Calculated properties

compound; space group; system; theory; remark; work function [eV]
IrPt8 intermetallic; #139; (110) facet, slab thickness = 17.6 Å; HSE06; -; 5.72
Mn2CoZn intermetallic; #99; (110) facet, slab thickness = 8.0 Å; PBEsol; doubtful; 4.82
MgAg3Ga3 intermetallic; -; (10-11)-cut slab, roughly 13 angstroms thick, using the ordered phase's crystallographic axes; HSE06; -; 4.34
LaRhNiSnAs; P4/nmm; (100) surface, 8.6 Å film; HSE06; -; 4.06